Computed values

At the r²SCAN+rVV10 level, polar orthorhombic (Pca21) HfO2 with Y on 12.5% of the cation sites and compensating vacancies on 3.12% of the O sites, with the dopants clustered on neighbouring sites (stress-free, Hf28Y4O62 cell) shows an average Bader charge of Hf of 2.73 e and an average Bader charge of O of -1.38 e. At the r²SCAN+rVV10 level, monoclinic (P21/c) Hf0.5Zr0.5O2 with N on 3.12% of the anion sites and F on 3.12% of the anion sites (stress-free, one quasi-random Hf16Zr16O60N2F2 cell) shows an average Bader charge of Hf of 2.72 e, an average Bader charge of Zr of 2.67 e, an average Bader charge of O of -1.35 e, an average Bader charge of N of -1.71 e and an average Bader charge of F of -0.81 e. According to r²SCAN+rVV10, non-polar orthorhombic (Pbcn) HfO2 with Se on 1.56% of the anion sites (stress-free, Hf32O63Se cell) has an average Bader charge of Hf of 2.73 e, an average Bader charge of O of -1.37 e and an average Bader charge of Se of -1.10 e. At the r²SCAN+rVV10 level, tetragonal (P42/nmc) Hf0.5Zr0.5O2 with S on 1.56% of the anion sites (stress-free, one quasi-random Hf16Zr16O63S cell) shows an average Bader charge of Hf of 2.73 e, an average Bader charge of Zr of 2.68 e, an average Bader charge of O of -1.36 e and an average Bader charge of S of -1.17 e.